r²SCAN run on zirconium nitride (Zr₃N₄) (space group C2/c), Hᵢ center finished: relaxation volume Ω_rel of an interstitial hydrogen atom = 0.6 Å^3, Δμ_tot of the cell upon incorporation of a single H atom = 0.00 Bohr magnetons
r²SCAN+rVV10 run on Pb3CdI8 (space group R-3m) finished: bulk modulus B0 = 15 GPa